DFT results

With r²SCAN, we obtain for Ba3Pd2Cu (Pnma) an ωp of 1.78 eV, a root mean square (RMS) electron velocity on the Fermi surface of 2.40 ×10⁵ m/s, a λ × ρ0 of 39.9 ×10⁻¹⁶ Ω m², a lowest plasma frequency ωp of 1.69 eV, a largest principal plasma frequency of 1.83 eV and a resistivity–mean free path product along the best axis of 37.5 ×10⁻¹⁶ Ω m².
Calculations on TlCeSiS4 (P-1) with r2SCAN+rVV10 yield an E_above_hull of 0.0 meV atom⁻¹, a cohesive energy of the solid of 4.77 eV atom⁻¹, a ρ of 4.75 g/cm^3 and a spin-orbit-corrected formation energy per atom of -1.343 eV atom⁻¹.
Calculations on V(CO3)2 (C2/c) with r2SCAN+U yield a magnetic moment on the vanadium atom of 0.82 μB.
Calculations on La4PdAl (P21/m) with r²SCAN yield an absorption cross section per unit volume of a small sphere in water from 400 to 700 nm of 18 μm²/μm³ and an absorption cross section per unit volume of a small sphere in water from 700 to 1350 nm of 4.2 μm²/μm³.
Calculations on Ca2ZnBi2 (P21/c) with r2SCAN+rVV10 yield a b-axis hole mass mh,b of 0.18 m_e, a mh* (13° from c) of 0.28 m_e and an effective hole mass along a direction tilted 13° from the normal to the b–c plane of 0.40 m_e.
With r2SCAN+U, we obtain for NaPuF5 (P-1) a magnitude of the spin contribution to the plutonium magnetic moment in the presence of SOC of 3.33 μB and a net spin moment μS from a spin-orbit calculation of 3.85 μB per formula unit.
Calculations on Na4PuO5 (I4/m) with r2SCAN+U yield an E_above_hull of 2 meV atom⁻¹ and a ρ of 5.38 g/cm^3.
Calculations on Rb4LiCe3S8 (R-3m) with r2SCAN+rVV10 yield a saturation magnetization of 0.026 T and a P(EF) of 100 %.